DFT results

Zn₃Rh₄Sb (I4/mmm, #139), (100)-oriented surface, film thickness 10.8 Å / r2SCAN / average nearest-neighbor distance ⟨d_NN⟩ 2.574 Å / separation of the film's two opposite outermost atomic planes 9.002 Å / minimum nearest-neighbour distance 2.535 Å
FeB4 (Pnnm), (001) surface, 9.0 Å film / PBEsol / average nearest-neighbor distance ⟨d_NN⟩ 1.736 Å / separation of the film's two opposite outermost atomic planes 7.284 Å / minimum nearest-neighbour distance 1.630 Å
ZnIrMg (I4mm, #107), (110)-oriented surface, film thickness 17.8 Å / r2SCAN / average nearest-neighbor distance ⟨d_NN⟩ 2.589 Å / separation of the film's two opposite outermost atomic planes 15.98 Å / minimum nearest-neighbour distance 2.462 Å
FeCo4Ga5 (P4/mmm), (101) surface, 11.1 Å film / PBEsol / average nearest-neighbor distance ⟨d_NN⟩ 2.413 Å / separation of the film's two opposite outermost atomic planes 10.51 Å / minimum nearest-neighbour distance 2.348 Å
InBi₃Se₆ (P2₁/m, #11), (010)-oriented surface, film thickness 4.1 Å / PBEsol / average nearest-neighbor distance ⟨d_NN⟩ 2.677 Å / separation of the film's two opposite outermost atomic planes 3.659 Å / minimum nearest-neighbour distance 2.633 Å
K2LiInAs2 (Cmce), (110) surface, 9.9 Å film / HSE06 / average nearest-neighbor distance ⟨d_NN⟩ 2.843 Å / separation of the film's two opposite outermost atomic planes 8.376 Å / minimum nearest-neighbour distance 2.499 Å
ordered In₀.₅Al₀.₅As₀.₅Sb₀.₅ (P3m1, #156), (112̄0)-oriented surface, film thickness 8.6 Å / HSE06 / average nearest-neighbor distance ⟨d_NN⟩ 2.571 Å / separation of the film's two opposite outermost atomic planes 7.628 Å / minimum nearest-neighbour distance 2.407 Å
ordered In₀.₂₅Ga₀.₇₅P₀.₂₅Sb₀.₇₅ (P1, #1), (010)-oriented surface, film thickness 4.3 Å / r2SCAN / average nearest-neighbor distance ⟨d_NN⟩ 2.484 Å / separation of the film's two opposite outermost atomic planes 2.991 Å / minimum nearest-neighbour distance 2.287 Å
TaZrHf₂Si₂ (Fmm2, #42), (110)-oriented surface, film thickness 4.5 Å / r2SCAN / average nearest-neighbor distance ⟨d_NN⟩ 2.681 Å / separation of the film's two opposite outermost atomic planes 2.861 Å / minimum nearest-neighbour distance 2.643 Å
In₅Nb₂ (P4/mbm, #127), (100)-oriented surface, film thickness 10.0 Å / r2SCAN / average nearest-neighbor distance ⟨d_NN⟩ 2.901 Å / separation of the film's two opposite outermost atomic planes 9.211 Å / minimum nearest-neighbour distance 2.828 Å
VTi₃O₈ (Immm, #71), (010)-oriented surface, film thickness 9.7 Å / r2SCAN / average nearest-neighbor distance ⟨d_NN⟩ 1.861 Å / separation of the film's two opposite outermost atomic planes 8.952 Å / minimum nearest-neighbour distance 1.743 Å
GaBa (P6₃/mmc, #194), (112̄0)-oriented surface, film thickness 11.2 Å / r2SCAN / average nearest-neighbor distance ⟨d_NN⟩ 2.963 Å / separation of the film's two opposite outermost atomic planes 8.628 Å / minimum nearest-neighbour distance 2.559 Å
MgSeO4 (I-4), (100) surface, 10.8 Å film / PBEsol / average nearest-neighbor distance ⟨d_NN⟩ 1.698 Å / separation of the film's two opposite outermost atomic planes 9.993 Å / minimum nearest-neighbour distance 1.601 Å
Al₄Cu₂Ti₃ (C2/m, #12), (010)-oriented surface, film thickness 8.5 Å / r2SCAN / average nearest-neighbor distance ⟨d_NN⟩ 2.529 Å / separation of the film's two opposite outermost atomic planes 6.723 Å / minimum nearest-neighbour distance 2.372 Å
VCo4Al5 (P4/mmm), (101) surface, 5.5 Å film / PBEsol / average nearest-neighbor distance ⟨d_NN⟩ 2.377 Å / separation of the film's two opposite outermost atomic planes 5.044 Å / minimum nearest-neighbour distance 2.299 Å
Co₄LaB₄ (P4₂/n, #86), (001)-oriented surface, film thickness 7.5 Å / r2SCAN / average nearest-neighbor distance ⟨d_NN⟩ 1.977 Å / separation of the film's two opposite outermost atomic planes 7.075 Å / minimum nearest-neighbour distance 1.762 Å
Rb2NaCrF6 (Fm-3m), (110) surface, 5.9 Å film / HSE06 / average nearest-neighbor distance ⟨d_NN⟩ 2.101 Å / separation of the film's two opposite outermost atomic planes 5.267 Å / minimum nearest-neighbour distance 1.859 Å
Bi₂CsF₇ (Cmmm, #65), (100)-oriented surface, film thickness 7.3 Å / HSE06 / average nearest-neighbor distance ⟨d_NN⟩ 2.311 Å / separation of the film's two opposite outermost atomic planes 6.554 Å / minimum nearest-neighbour distance 2.120 Å
SnZrHf (P6̄2m, #189), (101̄0)-oriented surface, film thickness 20.0 Å / r2SCAN / average nearest-neighbor distance ⟨d_NN⟩ 2.912 Å / separation of the film's two opposite outermost atomic planes 18.30 Å / minimum nearest-neighbour distance 2.807 Å
WOF₃ (Cmcm, #63), ultrathin sheet, layer number N = 1 / r²SCAN+rVV10 / average nearest-neighbor distance ⟨d_NN⟩ 1.889 Å / height difference Δz between the highest and lowest atoms 3.641 Å / cell parameter a 5.495 Å / unit-cell edge length b 5.531 Å
Np (P4/nmm), (100) surface, 9.1 Å film / r2SCAN / average nearest-neighbor distance ⟨d_NN⟩ 2.448 Å / separation of the film's two opposite outermost atomic planes 6.830 Å / minimum nearest-neighbour distance 2.409 Å
Rb2NaIrCl6 (P-3m1), (11-20) surface, 14.0 Å film / HSE06 / average nearest-neighbor distance ⟨d_NN⟩ 2.581 Å / separation of the film's two opposite outermost atomic planes 13.77 Å / minimum nearest-neighbour distance 2.347 Å
Ni₂TaP₂ (P3̄m1, #164), (112̄0)-oriented surface, film thickness 14.6 Å / r2SCAN / average nearest-neighbor distance ⟨d_NN⟩ 2.236 Å / separation of the film's two opposite outermost atomic planes 13.09 Å / minimum nearest-neighbour distance 2.147 Å
PbSr₃Te₄ (P4/mmm, #123), (110)-oriented surface, film thickness 9.8 Å / HSE06 / average nearest-neighbor distance ⟨d_NN⟩ 3.262 Å / separation of the film's two opposite outermost atomic planes 6.785 Å / minimum nearest-neighbour distance 3.110 Å
Sc2CuGa2 (C2/m), (010) surface, 8.2 Å film / r2SCAN / average nearest-neighbor distance ⟨d_NN⟩ 2.555 Å / separation of the film's two opposite outermost atomic planes 6.649 Å / minimum nearest-neighbour distance 2.338 Å
Ni₃PdB₂ (Fmm2, #42), (110)-oriented surface, film thickness 7.5 Å / r2SCAN / average nearest-neighbor distance ⟨d_NN⟩ 2.010 Å / separation of the film's two opposite outermost atomic planes 6.311 Å / minimum nearest-neighbour distance 1.860 Å
NiSe₂ (P3̄m1, #164), ultrathin sheet, 2-layer-thick film / r²SCAN+D3(BJ) / average nearest-neighbor distance ⟨d_NN⟩ 2.372 Å / height difference Δz between the highest and lowest atoms 7.481 Å / average layer-to-layer distance 4.996 Å
ordered Sr₀.₅Ca₂.₅Mg₂ (P4/mmm, #123), (110)-oriented surface, film thickness 11.1 Å / r2SCAN / average nearest-neighbor distance ⟨d_NN⟩ 3.416 Å / separation of the film's two opposite outermost atomic planes 8.966 Å / minimum nearest-neighbour distance 3.323 Å
Nb₃TiC₂As₂ (P3m1, #156), (112̄0)-oriented surface, film thickness 8.2 Å / r2SCAN / average nearest-neighbor distance ⟨d_NN⟩ 2.246 Å / separation of the film's two opposite outermost atomic planes 7.326 Å / minimum nearest-neighbour distance 2.082 Å
BiCuSr (R3m, #160), (112̄0)-oriented surface, film thickness 4.6 Å / r2SCAN / average nearest-neighbor distance ⟨d_NN⟩ 2.821 Å / separation of the film's two opposite outermost atomic planes 3.915 Å / minimum nearest-neighbour distance 2.592 Å
Sr₆SeTe₅ (C2/m, #12), (010)-oriented surface, film thickness 6.9 Å / HSE06 / average nearest-neighbor distance ⟨d_NN⟩ 3.211 Å / separation of the film's two opposite outermost atomic planes 4.772 Å / minimum nearest-neighbour distance 3.100 Å
AgCeAs₂ (P4/nmm, #129), (100)-oriented surface, film thickness 4.0 Å / PBEsol / average nearest-neighbor distance ⟨d_NN⟩ 2.643 Å / separation of the film's two opposite outermost atomic planes 3.368 Å / minimum nearest-neighbour distance 2.529 Å